{"compound": "LaPdAgGa2", "space_group": "I-4m2", "method": "DFT-PBEsol", "remark": "without LO-TO splitting", "maximum zone-center phonon frequency (no LO-TO splitting) [cm⁻¹]": 209}
{"compound": "B2 NiAl", "space_group": "Pm-3m", "system": "+2% uniaxial strain along [110]", "method": "DFT (LDA)", "remark": "without LO-TO splitting", "maximum zone-center phonon frequency (no LO-TO splitting) [cm⁻¹]": 316}
{"compound": "HgZn2SeTe2", "space_group": "Imm2, orthorhombic", "system": "ε = +1% along [010], all other strain components zero", "method": "HISS", "remark": "without LO-TO splitting", "maximum zone-center phonon frequency (no LO-TO splitting) [cm⁻¹]": 199}
{"compound": "Al2BP2As", "space_group": "P3m1", "method": "DFT (LDA)", "remark": "without LO-TO splitting", "maximum zone-center phonon frequency (no LO-TO splitting) [cm⁻¹]": 702}